Calculated properties

When Co (P63/mmc) (uniaxial strain ε_zz, z ⊥ (11-20), ε_xx = ε_yy = ε_xy = 0) is calculated with DFT (PBEsol) (remark: past the first instability in PBEsol), the strain energy (at 12% tensile strain) is 129.3 meV/atom, the strain energy (at 15% tensile strain) is 182.1 meV/atom, the strain energy (at 18% tensile strain) is 238.0 meV/atom, the strain energy (at 21% tensile strain) is 296.2 meV/atom, the strain energy (at 24% tensile strain) is 356.3 meV/atom and the strain energy (at 27% tensile strain) is 418.0 meV/atom. We ran r2SCAN meta-GGA on V (Im-3m) (tensile loading in the [111] direction, uniaxial stress state) and found that its strain energy (at 1% tensile strain) is 0.3 meV/atom, its strain energy (at 2.5% tensile strain) is 1.5 meV/atom, its strain energy (at 5% tensile strain) is 6.9 meV/atom, its strain energy (at 5.6% tensile strain) is 8.8 meV/atom, its strain energy (at 6.2% tensile strain) is 10.6 meV/atom and its strain energy (at 6.9% tensile strain) is 12.4 meV/atom. We ran r2SCAN meta-GGA on NiGe (Pnma) (MnP-type structure, axes b < a < c, in tension along [001], other stresses relaxed) and found that its strain energy (at 1% tensile strain) is 0.5 meV/atom, its strain energy (at 2.5% tensile strain) is 3.1 meV/atom, its strain energy (at 5% tensile strain) is 11.4 meV/atom, its strain energy (at 6.2% tensile strain) is 17.0 meV/atom, its strain energy (at 6.9% tensile strain) is 20.2 meV/atom and its strain energy (at 7.5% tensile strain) is 23.4 meV/atom. When InAs (F-43m) (fully relaxed (110)[001] shear deformation) is calculated with r2SCAN meta-GGA, the strain energy (at 1.4% shear strain) is 0.7 meV/atom, the strain energy (at 3.5% shear strain) is 4.2 meV/atom, the strain energy (at 7% shear strain) is 16.8 meV/atom, the strain energy (at 10.5% shear strain) is 37.8 meV/atom, the strain energy (at 14% shear strain) is 67.6 meV/atom and the strain energy (at 17.5% shear strain) is 105.9 meV/atom. We ran r2SCAN meta-GGA on TaKO3 (Pm-3m) (cubic perovskite structure, relaxed shear deformation along [110] on (001)) (remark: past the first instability in r2SCAN) and found that its strain energy (at 49% shear strain) is 994.1 meV/atom. When an ordered substitutional alloy with Sn occupying 1/8 of the In sites in InP (F-43m) (cell formula In7SnP8, SG F-43m, charge 0, shear plane (111), shear direction [11-2], other σ_ij = 0) is calculated with r2SCAN meta-GGA, the strain energy (at 1.4% shear strain) is 0.3 meV/atom, the strain energy (at 3.5% shear strain) is 1.8 meV/atom, the strain energy (at 7% shear strain) is 6.4 meV/atom, the strain energy (at 10.5% shear strain) is 13.3 meV/atom, the strain energy (at 14% shear strain) is 22.3 meV/atom and the strain energy (at 17.5% shear strain) is 33.7 meV/atom. We ran r2SCAN meta-GGA on Ru (Fm-3m) (compressive loading in the [110] direction, uniaxial stress state) (remark: past the first instability in r2SCAN) and found that its strain energy (at 8% compressive strain) is 177.0 meV/atom, its strain energy (at 10% compressive strain) is 293.6 meV/atom, its strain energy (at 12% compressive strain) is 446.1 meV/atom, its strain energy (at 14% compressive strain) is 636.0 meV/atom, its strain energy (at 14.7% compressive strain) is 712.3 meV/atom and its strain energy (at 15.4% compressive strain) is 781.6 meV/atom. When ScAl3 (Pm-3m) (L1₂ structure, uniaxial-stress compression along [110]) is calculated with r2SCAN meta-GGA, the strain energy (at 12% compressive strain) is 220.8 meV/atom, the strain energy (at 14% compressive strain) is 320.8 meV/atom and the strain energy (at 16% compressive strain) is 448.4 meV/atom. We ran r2SCAN meta-GGA on Au (Fm-3m) (fully relaxed (111)[1-10] shear deformation) and found that its strain energy (at 9.4% shear strain) is 4.6 meV/atom, its strain energy (at 10.5% shear strain) is 5.3 meV/atom and its strain energy (at 14% shear strain) is 7.4 meV/atom. We ran r2SCAN meta-GGA on AlCo (Pm-3m) (compressive loading in the [100] direction, uniaxial stress state) (remark: run without spin, though a magnetic state lies lower at the highest stress; past the first instability in r2SCAN) and found that its strain energy (at 20% compressive strain) is 742.8 meV/atom, its strain energy (at 22% compressive strain) is 940.4 meV/atom, its strain energy (at 24% compressive strain) is 1165.6 meV/atom, its strain energy (at 26% compressive strain) is 1425.7 meV/atom, its strain energy (at 28% compressive strain) is 1728.9 meV/atom and its strain energy (at 30% compressive strain) is 2086.8 meV/atom. When Be (P63/mmc) (fully relaxed (0001)[1-100] shear deformation) is calculated with r2SCAN meta-GGA, the strain energy (at 14.9% shear strain) is 82.1 meV/atom, the strain energy (at 15.8% shear strain) is 89.5 meV/atom and the strain energy (at 17.5% shear strain) is 102.3 meV/atom. When PtAl2 (Fm-3m) (fluorite-type structure, in shear on (001) along [100], other stresses relaxed) is calculated with r2SCAN meta-GGA (remark: past the first instability in r2SCAN), the strain energy (at 8.8% shear strain) is 18.1 meV/atom.